rhombohedral PtV3Hf2 in R-3m, no. 166 by MACE-MPA-0 (machine-learned potential) → E_form -0.37 eV/atom
Pb2OFI in Cmme by r²SCAN+rVV10 → E_form -1.69 eV/atom
monoclinic GaSeI in C2/m, no. 12 by DFT-LDA (remark: doubtful: it includes the strain energy of another functional's geometry) → E_form -0.63 eV/atom
rhombohedral AlGa3N3As in R3m, no. 160 by HSE06 hybrid DFT (remark: doubtful: it includes the strain energy of another functional's geometry) → E_form -0.38 eV/atom
GaAl4N2P3 in I-4m2 by SG4 → E_form -0.58 eV/atom
tetragonal FeTi4 in I4/m, no. 87 by rev-vdW-DF2 → E_form -0.18 eV/atom
AgCoP in P4/nmm by HSE06 hybrid DFT → E_form -0.07 eV/atom
tetragonal Ni2Au4Ti2B in I4/mmm, no. 139 by r²SCAN+rVV10 → E_form -0.03 eV/atom
cubic InMo3 in Pm-3n, no. 223 by r²SCAN+SOC → E_form 0.13 eV/atom
trigonal Mn2LuSb2 in P-3m1, no. 164 by DFT (PBEsol) → E_form -0.15 eV/atom
orthorhombic TlAl2Ir3Mn3Ta3 in Imm2, no. 44 by HSE06 hybrid DFT → E_form -0.20 eV/atom
tetragonal Ni6SiSb in P4/mmm, no. 123 by PET-OMat-S (machine-learned potential) → E_form -0.28 eV/atom
Li2ZnGeS4 in I-42m by vdW-DF-cx → E_form -0.98 eV/atom
Al2RuPd in Fm-3m by DFT (PBEsol) → E_form -0.81 eV/atom
CsAlTe2 in C2/c by r2SCAN meta-GGA → E_form -1.02 eV/atom
orthorhombic Ga3In2P2As3 in Imm2, no. 44 by r2SCAN meta-GGA → E_form -0.41 eV/atom
rhombohedral Sc4SrBa2O9 in R-3m, no. 166 by SCAN (remark: doubtful: it includes the strain energy of another functional's geometry) → E_form -3.58 eV/atom
orthorhombic Sn2Cs2Br4ClI in Amm2, no. 38 by r2SCAN meta-GGA → E_form -1.45 eV/atom
trigonal WTiS2Te2 in P3m1, no. 156 by rev-vdW-DF2 → E_form -0.69 eV/atom
monoclinic BiSbAlS4I in Cm, no. 8 by HSE06+D3(BJ) → E_form -0.78 eV/atom
monoclinic Ca4Cd2SbAsBi2 in Cm, no. 8 by SCAN+rVV10 (remark: doubtful: it includes the strain energy of another functional's geometry) → E_form -0.87 eV/atom
monoclinic Rb4SiCN4 in C2/m, no. 12 by PET-MAD-S 1.6 (machine-learned potential) → E_form -0.40 eV/atom
cubic IrNaCs2F6 in Fm-3m, no. 225 by r2SCAN meta-GGA → E_form -2.55 eV/atom
trigonal Zn2MgAs2 in P-3m1, no. 164 by TM (remark: doubtful: the cell isn't fully relaxed) → E_form -0.31 eV/atom